gaseous GaH2(NHMe), name: dihydrido(methylamido)gallium; binary-encounter-Bethe (BEB) theory on Hartree-Fock orbitals with an ωB97M-V threshold (remark: not checked against measurements); electron-impact total ionization cross section (TICS) at 70 eV: 8.99 Å²; electron-impact total ionization cross section (TICS) at 100 eV: 8.77 Å²; electron-impact total ionization cross section (TICS) at 200 eV: 7.11 Å²; electron-impact total ionization cross section (TICS) at 500 eV: 4.36 Å²; electron-impact total ionization cross section (TICS) at 1000 eV: 2.73 Å²
NH2 adsorbed on Mo(110) with an F precoverage of 7.1 nm⁻², 1.12 nm² cell; rev-vdW-DF2 (remark: this method missed its lab check on clean surfaces); E_f (vs. NH3(g), H2(g)): -1.00 eV; change in adsorption energy relative to the clean surface (positive = weaker binding): 0.24 eV
the transition state of the gas-phase reaction CoCp(CO) + SiF(OH)(OSiH3)2 → CoH(OSiF(OSiH3)2)Cp(CO), singlet path; second reactant: a molecular model of a silanol beside a fluoride; surface modeled: silica; ωB97X-D3(BJ); imaginary-mode wavenumber (magnitude): 1242 cm-1; Hirshfeld charge of the first reactant fragment: 0.23 e
amorphous SiO2 with 4.1 OH/nm², reaction O-H* + (O)2WF4* → (O)3WF3* + HF (later ligand exchange; following O-H* + WF6 → O-WF5* + HF and then O-H* + O-WF5* → (O)2WF4* + HF; the grafted W is bonded to two O of the surface), 1.45 nm² cell; r2SCAN+rVV10 (remark: may be largely strain; one patch of a glass that a learned potential made); new W-O bond length in the product: 1.91 Å
isolated neutral Pt–Pb atom pair, lowest electronic state found, head-on collision, by centre-of-mass energy; scalar-relativistic Hartree-Fock (remark: not checked against measurements; lacks spin-orbit coupling, which matters here); r_min at 1 eV: 2.131 Å; r_min at 3 eV: 2.016 Å; r_min at 10 eV: 1.822 Å; r_min at 30 eV: 1.599 Å; r_min at 100 eV: 1.320 Å
alpha-aluminum fluoride [R-3c, rhombohedral], Sb substituting for Al (Sb(Al)); hybrid DFT (HSE06); closest antimony–fluorine distance, charge state +2: 1.87 Å; displacement of Sb from the lattice site in charge state +2: 0.00 Å; closest antimony–fluorine distance, charge state +1: 1.99 Å; displacement of Sb from the lattice site in charge state +1: 0.00 Å; closest antimony–fluorine distance, charge state 0: 2.11 Å; displacement of Sb from the lattice site in charge state 0: 0.13 Å
V_O in low-density a-InGaZnO4 (5.53 g/cm³), 168-atom sample no. 7; HSE06 (relaxed in HSE06) + transition-state theory with r2SCAN prefactors (remark: a learned potential made the glass; not checked against measurements); log₁₀ Dq (cm² s⁻¹), q = +2, at 100 °C: -23.6; log₁₀ Dq (cm² s⁻¹), q = +2, at 200 °C: -18.7; log₁₀ Dq (cm² s⁻¹), q = +2, at 300 °C: -15.6; log₁₀ Dq (cm² s⁻¹), q = +2, at 400 °C: -13.4
the gas-phase ion-pair formation e⁻ + MoClBr2 → MoBr2⁺ + Cl⁻ + e⁻; ωB97M-V//ωB97X-D3(BJ) (remark: not checked against measurements); 0 K thermochemical threshold energy: 8.84 eV
amorphous In-Ga-O with In:Ga = 1:5, O atom (neighbours Ga at 1.83 Å (which has 4 O), Ga at 1.86 Å (3 O), In at 2.15 Å (6 O); 2.68 Å from the defect) at an O vacancy (charge +1; the missing O was bonded to 3 Ga; nearest metals Ga at 1.8 Å, Ga at 2.2 Å, Ga at 2.2 Å, Ga at 2.7 Å and Ga at 3.4 Å); DFT (r2SCAN) (remark: not checked against measurements; a learned potential made the glass; this form is never the stable one in HSE06); isotropic hyperfine interaction constant of the ¹⁷O nucleus: -73.9 MHz; principal ¹⁷O hyperfine coupling constant of smallest magnitude: -62.9 MHz; principal ¹⁷O hyperfine coupling constant of intermediate magnitude: -63.5 MHz; principal ¹⁷O hyperfine coupling constant of largest magnitude: -95.4 MHz
hydroxylated monoclinic ZrO2(-111), with 4.5 bridging OH per nm², reaction O-H* + RuO4 → O-RuO3(OH)*, 1.33 nm² cell; optB88-vdW//r2SCAN+rVV10 (remark: not checked against measurements; other bonds change too); energy of the adsorbed products relative to the separated reactants: -1.06 eV
erbium-doped HfO2 in the polar Pca2_1 phase, Er on 6.25% of cation sites with compensating V_O on 1.56% of O sites, (001) film at -2% biaxial strain, one quasi-random Hf30Er2O63 cell, single domain, axis 1 the long one and 3 along the polarization as counted from fluorite; r2SCAN+rVV10; clamped-ion piezoelectric coefficient e33: 0.62 C m⁻²; relaxed-ion minus clamped-ion piezoelectric constant e33: -1.45 C m⁻²; elastic constant C33 without internal-strain relaxation: 465 GPa
quartz-type germanium dioxide, C(i) migration, path: the lowest for long-range travel along one line, charge 0; DFT (PBEsol) (remark: a rival form or path lies close; not checked against measurements); pressure derivative of the migration barrier, dE_m/dP: 4.1 Å³; ∂Em/∂ε_biax in the (001) plane, tensile strain positive: -95 meV/%; (∂Em/∂ε)_min over orientations, uniaxial stress along [100], tension positive: -41 meV/%; highest change in migration barrier per unit tensile strain over all orientations, uniaxial stress along [100]: -16 meV/%
Si impurity replacing Hf at the 180° DW on (100) in the polar o-phase (Pca2_1) of HfO2, with the tetragonal pattern kept and the polar layers in register, charge 0, defect at (0, 0, 0) of the non-polar parent's cell, one defect per 51 Å² of wall, wall moving with oxygen staying in its cation tetrahedron; PBEsol on r2SCAN+rVV10 geometries (remark: not checked against measurements; depends on the cell's width); Eb of the pristine domain wall (same wall area): 0.321 eV
w-Al0.67Sc0.33N(0001) capacitor (Pt(111) electrodes, shorted, V = 0), 8 cation planes thick, ordered alloy with zigzag chains of the rarer cation, fcc Pt strained to fit the film, abrupt single-domain model, with 2/3 N added for each outermost cation at its top interface; PBEsol on r2SCAN+rVV10 geometries (remark: not checked against measurements; an electrode reconstructed; such voltages were far off in lab checks, mostly with the wrong sign); top-minus-bottom electron barrier asymmetry at D = 0, expressed as a voltage: 0.28 V
AlH2Cl on the Al-terminated (001) surface of θ-phase CuAl2; optB88-vdW//rev-vdW-DF2 (remark: the same calculation in rev-vdW-DF2 missed its lab check on binding energies); harmonic free energy of adsorption at 10 Pa and 200 °C: -0.45 eV; harmonic free energy of adsorption at 10 Pa and 300 °C: -0.19 eV; harmonic free energy of adsorption at 10 Pa and 400 °C: 0.06 eV
antipolar orthorhombic (Pbca) Hf0.5Zr0.5O2 with Y on 6.25% of the cation sites, Gd on 6.25% of the cation sites and compensating vacancies on 3.12% of the O sites, stress-free, one quasi-random Hf14Zr14Y2Gd2O62 cell; HSE06 on r2SCAN+rVV10 geometries (remark: not checked against measurements; 4f levels left out); highest occupied level relative to that of the polar Pca2_1 phase, aligned at the anions: -0.06 eV; anion-aligned conduction band edge, with the polar Pca21 phase's conduction band edge as zero: -0.02 eV